Calculated properties

Pb₂Cd₂SSe₃ (space group P3m1, #156) by HSE12 → calculated band gap 1.81 eV
α-KrF₂ (space group I4/mmm, #139), under 0.5 GPa pressure by HSE06+BSE → binding energy of the lowest direct exciton 4.437 eV, energy of the lowest bright exciton 4.579 eV
NbSiC₂ (space group R3m, #160), in the TiSiC₂ lattice by DFT (r2SCAN) → mean distance to the nearest neighbour 1.926 Å, mean distance from the Nb site to its 4 nearest neighbours 2.047 Å
NaBa₄Ta₃O₁₂ (space group Im3̄m, #229), applied [110]–[001] shear of +3% by DFT (r2SCAN) (remark: doubtful: the result may have an error that comes from the set-up or the analysis) → hole mass (harmonic mean over directions) 1.116 m_e
Ta2Nb4As3Bi3 (space group Cm), +3% biaxial strain in the (100) plane by DFT (PBEsol) → density of states within about 0.4 eV of the Fermi level 0.420 states/eV per atom, energy relative to the unstrained cell 25.78 meV/atom, mean in-plane stress, positive in tension 6.854 GPa
CaYLi₂Pb₂ (space group P3̄m1, #164) by hybrid DFT (HSE06) → volume 25.1 Å³/atom
BaFeNiP2O8 (space group R3) by DFT (r2SCAN) → net moment 0.46 μB/atom
AuMnS2 (space group C2/c) by MACE-MPA-0 (machine-learned potential) → lowest optical phonon at the zone centre (negative if imaginary) 47.54 cm⁻¹
Be₂Si₂SbAs₃ (space group C2, #5) by hybrid DFT (HSE06) → mean distance from the Sb site to its 4 nearest neighbours 2.472 Å
CaInF₆ (space group Fm3̄m, #225) by LDA+SOC (remark: doubtful: the average over energy may be far from the value at the Fermi level itself, and can even change the other way) → density of states within about 0.2 eV of the Fermi level 1.637 states/eV per atom
Pb₃MgS₄ (space group P4/mmm, #123), ε_biax = +3% in the (001) plane, all other strains zero by SCAN0 → calculated band gap 1.86 eV
TlSiP (space group R3m, #160) by BLYP → volume 27.2 Å³/atom
SrAuO2 (space group Cmmm) by DFT (LDA) → density of states within about 0.2 eV of the Fermi level 0.067 states/eV per atom
UReB3 (space group P63/mmc), +2.4% biaxial strain in the (0001) plane by DFT (r2SCAN) → strain normal to the (0001) plane -1.065 %
ThCu₂As₂ (space group P3̄m1, #164) by hybrid DFT (HSE06) → calculated smallest direct gap 0.968 eV
C7H7IN2S (space group P-1), at 2 GPa by rVV10 → calculated band gap 2.69 eV
BaSbAs₂ (space group C2/m, #12), under 1 GPa pressure by SG4 → density of states within about 0.2 eV of the Fermi level 0.162 states/eV per atom
Ag2TiN2 (space group P-3m1) by HISS → density of states within about 0.2 eV of the Fermi level 0.191 states/eV per atom
Ti₄O₅ (space group I4/m, #87), ε_biax = +2% in the (001) plane, all other strains zero by hybrid DFT (HSE06) → density of states within about 0.2 eV of the Fermi level 0.313 states/eV per atom, energy relative to the unstrained cell 12.94 meV/atom, mean in-plane stress, positive in tension 9.751 GPa
C₆H₁₄N₄O₄S₂ (space group P1̄, #2), under 1 GPa pressure by GW (G0W0 from HSE06) → calculated band gap 5.93 eV
Mg₃MnO₄ (space group Pmmm, #47) by optB86b-vdW → largest spin moment on one atom 4.311 μB
Sb₂Se₂Te (space group R3̄m, #166) by B3LYP+SOC → calculated smallest direct gap 0.991 eV
Mo3Co3Cu (space group R3m), at 4 GPa by DFT (PBEsol) → volume 12.6 Å³/atom
SrAg₄Sb₄ (space group I4/m, #87) by PET-OMAD-S (machine-learned potential) → energy of formation -0.07 eV/atom
PbMoF₆ (space group R3̄m, #166) by PBEsol+SOC → net moment 0.25 μB/atom
MnPb3O8 (space group R-3m) by rev-vdW-DF2 → density 8.415 g/cm³, mean distance to the nearest neighbour 2.048 Å, lattice constant a 6.641 Å, lattice constant c 12.47 Å, mean distance from the Pb site to its 6 nearest neighbours 2.230 Å
Sn₈GePb₇ (space group P4̄, #81) by mBEEF → density of states within about 0.4 eV of the Fermi level 0.192 states/eV per atom
MoTiSSe₃ (space group Pm, #6), in the HfTiSSe₃ lattice by hybrid DFT (HSE06) → net moment 0.33 μB/atom
WPt₄ (space group I4/m, #87), (110) biaxial strain, ε = +1.2% by OFR2 → density of states within about 0.2 eV of the Fermi level 0.868 states/eV per atom
La₂PdAl (space group P4/mmm, #123) by PBEsol+DMFT → largest lasting moment of a d shell in the paramagnet 0.022 μB, largest instantaneous moment of a d shell 0.756 μB, mass enhancement of the quasiparticles 1.007
ZnGa₂SSe₃ (space group P1, #1) by hybrid DFT (HSE06) → calculated band gap 2.69 eV
Ni₅Sn (space group Cmmm, #65) by DFT (LDA) (remark: doubtful: it includes the strain energy of another functional's geometry) → energy of formation -0.08 eV/atom